At the HISS level, the H-Al pair (Hᵢ–Al_Hf) in monoclinic HfO₂ (total magnetization (μB): 1 for q = -1, 0 for q = -2, metastable minimum for q = -1) (remark: one charge is never the lowest (negative U); it has rearranged away from the named sites; one vibration describes it poorly; the host also self-traps holes; such values missed their lab check) shows an emission linewidth at 0 K for hole capture by the -2 charge state of 0.58 eV. At the HISS level, an Ir interstitial defect (Irᵢ) in 4H-SiC [No. 186] (net magnetization 0 μB (q = +1), 1 μB (q = 0)) (remark: such values missed their lab check) shows an emission bandwidth at 0 K for electron capture by a center of charge +1 of 0.30 eV and an emission linewidth at 0 K for hole capture by the 0 charge state of 0.37 eV. At the r²SCAN level, Al on Si's site next to Au on Si's site in diamond cubic Si [Fd-3m] (net spin 1 μB at charge +1 and 2 μB at charge 0) (remark: the spin is unsure; depends on the cell's size; such values missed their lab check) shows an emission bandwidth at 0 K for electron capture by a center of charge +1 of 0.06 eV.